Simulation summary

Task: estimate the HSE06, on the structure from r2SCAN, of the electrons alone, at long wavelengths result for Sc(OH)3 (scandium trihydroxide) [R-3, #148].
Answer: birefringence at the HSE06 level 0.002 and HSE06 refractive index 1.709

Task: estimate the HSE06, on the structure from r2SCAN, of the electrons alone, at long wavelengths result for TiNb3O6 [R-3].
Answer: birefringence at the HSE06 level 0.113 and HSE06 refractive index 2.759